According to DFT-r2SCAN, an In atom (neighbours O at 2.06, 2.12, 2.12, 2.13 and 2.21 Å; H at 2.14 Å; nearest metal Zn at 3.03 Å; 2.14 Å from the defect) at an O vacancy holding two H (charge +1; as two H on metals; the missing O was bonded to 2 In and 2 Zn; nearest metals In at 2.0 Å, In at 2.2 Å, Zn at 2.2 Å, Zn at 2.3 Å and Ga at 3.4 Å) in amorphous InGaZnO4 of low density (5.24 g/cm³) (remark: a learned potential made the glass; this form is never the stable one in HSE06) has a l = 0 component of the spin population in the atom's PAW augmentation sphere of -0.002 electrons, an atomic p spin population (PAW sphere) of -0.002 electrons and a d-projected spin population within the atomic PAW sphere of 0.000 electrons. At the transition-state theory on HSE06-D3(BJ)//r2SCAN+rVV10 with a CCSD(T) cluster correction level, the etch step (*CH2)(*O)2SiF + HF(g) + HF(g) → (*CH2)(*O)SiF2 + *OH + HF(g) (HF breaking the Si-O back bond, with a second HF as the proton's relay; CH2 in place of one of the site's O neighbours) on hydroxylated α-cristobalite SiO2(101) (4.9 OH/nm², single silanols) (1.63 nm² supercell) (remark: r2SCAN+rVV10 missed its lab check on barriers; a higher saddle may lie on the way) shows a log10 of the forward rate constant (s⁻¹) at 25 °C, starting from the adsorbed reactant of -21.0, a log10 of the forward rate constant (s⁻¹) at 250 °C, starting from the adsorbed reactant of -6.9 and a log10 of the forward rate constant (s⁻¹) at 600 °C, starting from the adsorbed reactant of 0.5. According to harmonic transition-state theory on r2SCAN+rVV10//rev-vdW-DF2, the surface reaction Al(CH3)2Cl_ads → Al(CH3)Cl_ads + CH3_ads over Mo(111) (remark: the same calculation in rev-vdW-DF2 missed its lab check on barriers) has a log10 of the forward rate constant in s⁻¹ at 200 °C of 7.2, a log10 of the forward rate constant in s⁻¹ at 300 °C of 8.1, a log10 of the forward rate constant in s⁻¹ at 400 °C of 8.7, a log10 of the reverse reaction rate per site in s⁻¹ at unit coverages and 300 °C of 8.5 and a log10 of the reactive sticking coefficient at 300 °C of 0.0. According to HSE06-D3(BJ)//r2SCAN+rVV10, the reaction GeH4(g) + Cl* → H* + GeH3Cl(g) (exchange with a surface group; the two bonds swap partners) at a surface Si atom that is rebonded to a step on Cl-covered Si(001)-2×1 with rebonded SB steps (4.73 nm² cell) (remark: not checked against measurements) has an energy of adsorption before reaction, with negative values for bound states of -0.32 eV, a reaction energy with both reactants and products at infinite separation of 0.26 eV, an energy of the adsorbed products relative to the separated reactants, before desorption of 0.01 eV and an energy of desorption of the gaseous product of 0.25 eV.